DFT results

an O vacancy with 2 La in place of 2 Hf beside it near the interface of amorphous HfO2 on amorphous SiO2, 1.2 Å into the amorphous HfO2 from interface 1; HSE (remark: one site in one model; a nearby site is lower; a lower state of another sort isn't counted; this method missed its lab check); transition level above valence band of amorphous HfO2 (0/-1): 3.81 eV
V_O with 2 added H near the a-HfO2/a-Al2O3 interface, in the amorphous Al2O3, 0.1 Å away from interface 1; r²SCAN (remark: one site in one model; a nearby site is lower; a lower state of another sort isn't counted; the same calculation in HSE06 missed its lab check); transition level above valence band of amorphous HfO2 (+2/0): 2.72 eV